formula & space group & system & experiment & theory & remark & result \\
\hline
Sc$_2$ZnPd & Fm-3m & - & - & HSE06 & - & computed electronic band gap 0.00 eV \\
HgGeF$_6$ & R-3 & - & - & LDA & - & computed lowest direct bandgap 2.698 eV \\
ordered Na$_{0.5}$Li$_{0.5}$AuF$_4$ & C2/m & under biaxial strain of +3.6% in the (001) plane & - & r2SCAN & - & E(ε) − E(0) 7.618 meV per atom; mean biaxial stress (tension positive) 2.220 GPa \\
TlInMo2O8 & P-3m1 & - & - & SevenNet-0 (machine-learned potential) & - & volume 19.7 Å^3/atom \\
BaCdS2O8 & R-3 & - & - & MACE-MPA-0 (machine-learned potential) & - & lowest q = 0 optical phonon frequency ν$_{opt}$ (minus sign if imaginary) 67.66 cm^-1 \\
Y$_2$InSi & Amm2 & - & - & r2SCAN & - & intrinsic resistivity at 300 K 36.6 μΩ cm \\
LiSr2AsO & P4/mmm & - & - & r2SCAN & - & ΔH$_f$ -1.88 eV per atom \\
ordered Y$_2$In$_{1.5}$Ga$_{0.5}$Se & Pm & - & - & HSE06 & - & volume 24.9 Å^3/atom \\
Sr2SeTe & R-3m & - & - & HSE06 & - & computed electronic band gap 2.56 eV \\
Hf2CuB2 & Cmmm & - & - & TM & doubtful: it includes the strain energy of another functional's geometry & ΔH$_f$ -0.70 eV per atom \\
TiWCu & I4mm & - & - & HSE06 & - & computed electronic band gap 0.00 eV \\
ScZrAg4Ga2 & P-6m2 & on the lattice of ScZrPd4Ga2 & - & mBEEF & - & density of states N(E) averaged over approximately E$_F$ ± 0.2 eV 0.411 states/eV per atom \\
LaIr2P2 & I4/mmm & at 6 GPa & - & vdW-DF2 & - & volume 18.9 Å^3/atom \\
K2FBr & R-3m & - & - & HSE06 & - & volume 27.2 Å^3/atom \\
Hf$_4$Ir$_4$BiSb$_3$ & P-43m & - & - & r2SCAN+rVV10 & - & effective mass of electrons 0.15 m₀ \\
ordered Ta$_{0.25}$Nb$_{0.75}$VAl & Pmm2 & (001) in-plane biaxial strain of +1%, no out-of-plane cell relaxation & - & r2SCAN & - & density of states N(E) averaged over approximately E$_F$ ± 0.4 eV 0.828 states/eV per atom; E(ε) − E(0) 3.849 meV per atom; mean biaxial stress (tension positive) 3.862 GPa \\
A15 Mo$_3$Pt & Pm-3n & - & - & TM & - & ΔH$_f$ -0.09 eV per atom \\
Fe$_4$HfSi$_3$ & P4/mmm & - & - & HSE06 & doubtful & computed electronic band gap 0.67 eV \\
HfRhNiCu & Pmmm & under biaxial strain of -1.6% in the (001) plane & - & LDA & - & density of states N(E) averaged over approximately E$_F$ ± 0.2 eV 0.235 states/eV per atom; average electron speed at the Fermi level 3.283 10⁵ m/s; E(ε) − E(0) 7.072 meV per atom; mean biaxial stress (tension positive) -5.529 GPa \\
ZrReSn$_2$S$_8$ & C2/m & - & - & PBEsol & - & density of states N(E) averaged over approximately E$_F$ ± 0.4 eV 0.490 states/eV per atom \\
ordered In$_{0.5}$Al$_{0.25}$Ga$_{0.25}$S & C2 & - & - & AM05 & doubtful: it relaxed to a cell whose proportions differ from the given one's by over 8% & ΔH$_f$ -0.62 eV per atom \\
ordered NaBa$_{0.5}$Sr$_{0.5}$As & P-4m2 & - & - & PBEsol & - & directionally averaged hole effective mass (harmonic mean) 1.061 m₀; VRH shear modulus G 13.72 GPa; Young's modulus (Voigt–Reuss–Hill average) 35.66 GPa; second-order elastic constant C$_{11}$ 48.13 GPa; second-order elastic constant C$_{12}$ 24.71 GPa \\
elemental ruthenium (Ru) & Fmm2 & - & Ru (hcp, P63/mmc): density = 12.2 g/cm³ (293 K) & r2SCAN & - & calculated density 12.25 g/cm^3; ⟨d$_{NN}$⟩ 2.589 Å; cell length a 2.706 Å; b-axis length 13.02 Å; c-axis length 4.668 Å; shortest Ru–X distance (X any atom) 2.589 Å \\
sphalerite-type cadmium(II) selenide & - & - & CdSe (wurtzite, P63mc): thermal conductivity = 0.09 W/(cm K) (300 K) & PBEsol & - & κ$_l$,avg (300 K) 9.143 W/m·K; direction-averaged lattice contribution to the thermal conductivity at room temperature with every element isotopically pure 9.467 W/m·K \\